YCuAu (P-6m2) | r2SCAN | reflectance (450 nm): 36 % | reflectance (550 nm): 71 % | reflectance (633 nm): 74 % | reflectance (650 nm): 75 %
titanium triselenide (P2$_{1}$/m) | r2SCAN + spin-orbit coupling | valence spin splitting: 0.00 meV | valence spin splitting coefficient α: 0.00 eV Å | conduction spin splitting: 0.00 meV | conduction spin splitting coefficient α: 0.00 eV Å